Simulation summary

With RPBE, we obtain for a lone Cu adatom at a square-microfaceted A step on Pd(111) (remark: the same calculation in r2SCAN+rVV10 missed its lab check on barriers; the slab's magnetism may be an artefact) a hopping activation energy on the upper side of the step, on the terrace of 0.106 eV, an activation energy for adatom hopping along the foot of the step of 0.402 eV, an E_hop for descent over the step (from the upper edge) of 0.415 eV, an Ehrlich–Schwöbel barrier via hopping (saddle-point energy at the step minus that on the terrace) of 0.322 eV, an energy barrier for an adatom at the upper step edge to descend by exchange with a step-edge atom of 0.419 eV and an excess energy of the exchange-descent transition state over the terrace-diffusion transition state of 0.326 eV.

Calculations on an individual Ag adatom at the Pt(111) B-step with triangular microfacets with r2SCAN+rVV10 (remark: this method missed its lab check on barriers; the slab's magnetism may be an artefact) yield a hopping activation energy on the upper side of the step, on the terrace of 0.108 eV, an activation energy for adatom hopping along the foot of the step of 0.319 eV, an E_hop for descent over the step (from the upper edge) of 0.400 eV and an Ehrlich–Schwöbel barrier via hopping (saddle-point energy at the step minus that on the terrace) of 0.305 eV.